r2SCAN+D3(BJ) predicts that HfSnSe4 (space group P-3m1) (+2% biaxial strain in the (0001) plane, other dimensions held) (remark: without LO-TO splitting) has a highest Γ-point phonon frequency of 253 1/cm.
DFT (PBEsol) predicts that Zn2InPN4 (space group I-4) (remark: without LO-TO splitting) has a highest Γ-point phonon frequency of 847 1/cm.
EAM (force field) gives Fe2Ni9Cu (space group P4/mmm) (remark: without LO-TO splitting) a highest Γ-point phonon frequency of 312 1/cm.
DFT (PBEsol) gives Na2Nb2Se3S (space group P3m1) (remark: without LO-TO splitting) a highest Γ-point phonon frequency of 386 1/cm.
HSE06 hybrid DFT predicts that K2AgAuS2 (space group P-6m2) (remark: without LO-TO splitting) has a highest Γ-point phonon frequency of 214 1/cm.
MACE-MPA-0 (machine-learned potential) predicts that Sc10Sb3As5Te2 (space group Amm2) (remark: without LO-TO splitting) has a highest Γ-point phonon frequency of 247 1/cm.
SevenNet-0 (machine-learned potential) predicts that ordered Zr0.8Ti0.2S (space group C2/m) (remark: without LO-TO splitting) has a highest Γ-point phonon frequency of 343 1/cm.
SevenNet-l3i5 (machine-learned potential) predicts that LiAgHgSiS4 (space group Pc) (remark: without LO-TO splitting) has a highest Γ-point phonon frequency of 492 1/cm.